With DFT-PBEsol, we obtain for neutral interstitial hydrogen in trigonal SnSi2CGe2 (P3m1) ((0001) biaxial strain ε = -2% (indexed on the ordered crystal's axes), 54 atoms per cell, elemental reference states) (remark: doubtful) a defect formation energy of 0.59 eV.

With PW91, we obtain for a neutral nitrogen self-interstitial in monoclinic Sc3In2N5 (C2/m) (supercell size: 30 atoms, reference: pure elements) (remark: doubtful: it includes the strain energy of another functional's geometry) a defect formation energy of 3.56 eV.